Computed values

Al2Mg2O5 (C2/m)
functional: DFT (r2SCAN)
density: 3.63 g/cm3
E_hull (compound itself excluded from the hull): 49 meV per atom
atomisation energy per atom: 5.90 eV per atom

GeRu2O7 (Fmmm)
functional: r2SCAN+rVV10
net magnetization: 0.00 μ_B/atom